Simulation summary

PET-MAD-S 1.6 (machine-learned potential) predicts that Al3GaAs2Sb2 (space group Pm) has a formation energy from the elements of -0.4 eV per atom.
GLLB-SC gives a two-dimensional structure of MoSeTe (space group Pmma) (2 layers) an effective mass of electrons of 0.68 m₀.
r2SCAN gives ZrTiNbN3 (space group C2) a cell volume per atom of 11 A^3/atom.
PBEsol predicts that a (11-20) slab of CuPt-ordered In0.5Ga0.5Sb (6.7 Å film) (remark: doubtful: the gap is so narrow that the bands may be crossed or inverted) has a computed band-gap energy of 0.0 eV. When bulk In0.5Ga0.5Sb (alloy, F-43m) is measured, the band gap is 0.43 eV.
PBE gives C substituting for N (next to 4 Nb and 2 Ta) in TaNbN2 (space group Pmm2) (12.5% C) (remark: doubtful) a density of states N(E) averaged over approximately E_F ± 0.4 eV of 0.237 states/eV per atom.
PET-OMat-S (machine-learned potential) gives a (11-20) slab of LaY2 (space group P-6m2) (5.4 Å film) a surface formation energy of 0.8 J/m^2.
rVV10 predicts that a two-dimensional structure of ordered InBr0.5I0.5 (space group Amm2) (3 layers) (remark: doubtful) has an electron affinity (EA) of 3.6 eV.
RPBE predicts that a (1 1 1) slab of fluorite-type CoSi2 (space group Fm-3m) (9.2 Å film) (remark: doubtful: it includes the strain energy of another functional's geometry) has a surface formation energy of 1.3 J/m^2.
PBE gives a (1 0 1) slab of NiGa2Se4 (space group I-42m) (9.8 Å film) an ionization potential of 5.4 eV.
PBE predicts that a neutral sulfur vacancy defect (VS) in MoSBr (space group F-43m) (24-atom cell) has an avg. 1NN radial relaxation around the defect (+ outward, − inward) of -0.075 Å and a maximum displacement of a host atom from its unrelaxed position of 0.101 Å.
PBEsol predicts that neutral antisite nickel on the silicon sublattice (NiSi) (next to 2 Ir, 2 Ni and 6 Si) in Ir2NiSi6 (space group C2/m) (36-atom cell) has an avg. 1NN radial relaxation around the defect (+ outward, − inward) of -0.013 Å and a maximum displacement of a host atom from its unrelaxed position of 0.101 Å.
PBE gives ordered Sc0.75Al0.25N (space group Pm-3m) a unit-cell edge length a of 4.436 Å, a D_calc of 4.144 g/cm3, an average distance from each atom to its closest neighbor of 2.218 Å and an average distance d_avg from Al to the 6 nearest atoms of 2.218 Å.
LDA predicts that Co3NiSi8 (space group Pm-3m) (remark: doubtful) has a density of states N(E) averaged over approximately E_F ± 0.4 eV of 0.303 states/eV per atom.
r2SCAN predicts that a vanadium-for-tungsten substitution (site 1 of 2) in MoW2N3 (space group P31c) (1 in 12) has a density of states N(E) averaged over approximately E_F ± 0.4 eV of 0.524 states/eV per atom.
PBE gives a silver-for-lithium substitution (AgLi) in LiTi2O4 (space group I41/amd) (1 in 4) a substitution energy of 4.2 eV.
r2SCAN+rVV10 predicts that a (1 1 0) slab of TiWNi2 (space group P4/mmm) (7.5 Å film) (remark: doubtful: it includes the strain energy of another functional's geometry) has a surface formation energy of 2.8 J/m^2.
PBEsol gives Mn6ZnGaN2 (space group Fm-3m) a formation energy from the elements of -0.4 eV per atom.
PBE+D3 predicts that BaAu2O4 (space group I41/a) has a formation energy from the elements of -1.1 eV per atom.
PBEsol gives a two-dimensional structure of InS a unit-cell edge length a of 3.833 Å, an average distance from each atom to its closest neighbor of 2.514 Å, a distance between the outermost atomic planes of 5.156 Å and an average distance d_avg from In to the 4 nearest atoms of 2.578 Å.
PBE gives Na2ZrMoO6 (space group R3) (remark: doubtful) an orientationally averaged effective hole mass (harmonic average) of 3.283 m₀.
PBEsol gives a (11-20) slab of SnSi4C3Ge2 (space group R3m) (3.5 Å film) a computed band-gap energy of 0.6 eV.
LDA gives zinc-blende Si0.5Ge0.5 a computed band-gap energy of 0.5 eV. When Si0.5Ge0.5 (alloy, amorphous) is measured, the optical gap is 1.43 eV (film, hydrogenated a-Si,Ge:H, about 50 at.% Ge, magnetron sputtered, Tauc plot).
PBEsol gives a neutral aluminum vacancy defect (VAl) in AlWRu (space group P3m1) (27-atom cell) a density of states N(E) averaged over approximately E_F ± 0.4 eV of 0.597 states/eV per atom.
r2SCAN gives Sc2AlInN4 (space group Pmmm) an orientationally averaged effective hole mass (harmonic average) of 0.396 m₀, a Hill-averaged shear modulus G_H of 150.6 GPa, a Young's modulus (Voigt–Reuss–Hill average) of 365.9 GPa, an ω_max(Γ) of the simulation cell of 671.9 cm⁻¹, a Sc3InN4–Al3InN4 mixing energy (Pmmm endmembers as reference) of 45.35 meV/atom and a ν_H of 0.214.